Computed values

With HSE06, we obtain for a Ga vacancy with added H near the interface of amorphous SiO2 on β-Ga2O3(-201) (2.5 Å from interface 1 on the β-Ga2O3 side) (remark: one site in one model; includes a wider rearrangement of the stack; not checked against measurements) a binding energy (positive if bound) relative to interstitial H 5.2 Å into the β-Ga2O3 (Fermi level at the VBM of β-Ga2O3) of -1.07 eV and a binding energy (positive if bound) relative to interstitial H 5.2 Å into the β-Ga2O3 (Fermi level at mid-gap of β-Ga2O3) of 0.29 eV.